* zinc-blende gallium(III) arsenide, tin dopant on a gallium site complexed with a vacancy on the gallium sublattice, charge 0, spin 1, about Cs symmetry, nucleus: As with 4 Ga at 2.45 to 2.47 Å, 7.87 Å from the atom with the most spin, mean of 2 alike: DD-PBE0 on HSE06 geometries (remark: probably depends on the cell's size; the isotropic part lacks core polarization) ⁷⁵As isotropic hfcc 3.23 MHz, axial component T of the As-75 hyperfine tensor (A∥ = a_iso + 2T) 8.08 MHz
* 4H-carborundum, arsenic dopant on a silicon site complexed with a chlorine dopant on a carbon site, 4H polytype, charge -1, spin 1/2, on the hexagonal site of C and the hexagonal site of Si, about C1 symmetry, nucleus: As with 3 C at 1.91 Å and 3 Si at 2.52 to 2.53 Å, part of the defect, 4.18 Å from the atom with the most spin: PBEsol on HSE06 geometries (remark: the isotropic part lacks core polarization; in a test radical the isotropic part was over 25% off the all-electron value) ⁷⁵As isotropic hfcc -1.36 MHz, axial component T of the As-75 hyperfine tensor (A∥ = a_iso + 2T) -0.01 MHz
* α-gallium(III) nitride, arsenic dopant on a nitrogen site complexed with a calcium dopant on a gallium site, charge +2, spin 1/2, about C1 symmetry, nucleus: As with 1 N at 1.88 Å and 2 Ga at 2.36 to 2.38 Å, part of the defect and with the most spin: PBEsol on HSE06 geometries (remark: the isotropic part lacks core polarization; in a test radical the isotropic part was over 25% off the all-electron value) ⁷⁵As isotropic hfcc 66.4 MHz, axial component T of the As-75 hyperfine tensor (A∥ = a_iso + 2T) 144 MHz
* alpha-quartz silicon dioxide, arsenic dopant on a silicon site complexed with a hafnium dopant on a silicon site, charge 0, spin 1/2, about C1 symmetry, nucleus: As with 4 O at 1.72 to 1.86 Å, part of the defect and with the most spin: r2SCAN on HSE06 geometries (remark: this charge is never the stable one; the isotropic part lacks core polarization; in a test radical the isotropic part was over 25% off the all-electron value) ⁷⁵As isotropic hfcc 3895 MHz, axial component T of the As-75 hyperfine tensor (A∥ = a_iso + 2T) 99.9 MHz
* zinc-blende gallium(III) phosphide (F-43m), arsenic dopant on a gallium site, charge -1, spin 1/2, about C3v symmetry, nucleus: As with 3 P at 2.40 to 2.42 Å, part of the defect and with the most spin: PBEsol on HSE06 geometries (remark: a mean over unlike nuclei or directions; the isotropic part lacks core polarization; in a test radical the isotropic part was over 25% off the all-electron value) ⁷⁵As isotropic hfcc 1249 MHz, axial component T of the As-75 hyperfine tensor (A∥ = a_iso + 2T) 88.5 MHz